DFT results

formula  system  theory  remark  electronic energy change of the reaction, ΔE [eV]  free energy change of the reaction at 200 °C, 1 bar of each gas [eV]  free energy change of the reaction at 300 °C, 1 bar of each gas [eV]  free energy change of the reaction at 400 °C, 1 bar of each gas [eV]
the reaction Rh(acac)(CO)2(g) + 2 SiH2Cl2(g) → RhSi(s) + CH3CCH(g) + SiCl2(g) + CH2CO(g) + 2 CO(g) + 1/2 H2(g) + 2 HCl(g) + H2O(g)  acac: acetylacetonate  RPBE//rev-vdW-DF2  this method missed its lab check, putting depositions too far uphill  5.13  0.88  0.08  -0.73
the reaction 1/2 [Ta(CH3O)5]2(g) + 14 AlH(CH3)2(g) → Al3Ta(s) + 5 Al(CH3O)(CH3)2(g) + 6 Al(CH3)3(g) + 7 H2(g)  -  optB88-vdW//rev-vdW-DF2  this method missed its lab check, putting depositions too far uphill  -6.59  -7.51  -7.76  -8.01
the reaction MoHCp(CO)3(g) → Mo(s) + 1/2 C2H4(g) + 2 C2H2(g) + 3 CO(g)  -  rev-vdW-DF2  this method missed its lab check, putting depositions too far uphill  7.06  3.43  2.74  2.05
reaction 5 Ni(acac)2(g) + 13 Al(C2H5)3(g) → Ni5Al3(s) + 10 Al(C2H5)2(acac)(g) + 19 C2H4(g) + 19/2 H2(g)  acac: acetylacetonate  optB88-vdW//rev-vdW-DF2  this method missed its lab check, putting depositions too far uphill  -10.65  -25.00  -27.48  -29.93